First-principles data

- Ti<sub>4</sub>Mn (space group I4/m, no. 87): SevenNet-l3i5 (machine-learned potential) (remark: without LO-TO splitting) highest optical phonon frequency at Γ 258 cm^-1
- BaLaPd<sub>2</sub>P<sub>2</sub> (space group P-3m1, no. 164): vdW-DF3-opt2 N(E) within ~0.2 eV of E<sub>F</sub> 0.267 states/eV per atom
- Ta<sub>2</sub>Nb<sub>2</sub>CN (space group Pm, no. 6): SCAN (remark: doubtful: it includes the strain energy of another functional's geometry) E<sub>f</sub> -0.78 eV/atom
- KInCl<sub>3</sub> (space group R3, no. 146), -0.5% biaxial strain parallel to (0001): PBEsol total energy per atom referenced to zero strain 0.115 meV/atom, mean biaxial stress (tension positive) -0.118 GPa